DFT results

In4Sb3P (space group P-43m) | r²SCAN | lowest zone-centre optic mode frequency (negative when imaginary) 44.61 cm⁻¹
Mo6O (space group P-31m) | CHGNet 0.3.0 (machine-learned potential) | lowest zone-centre optic mode frequency (negative when imaginary) -115.1 cm⁻¹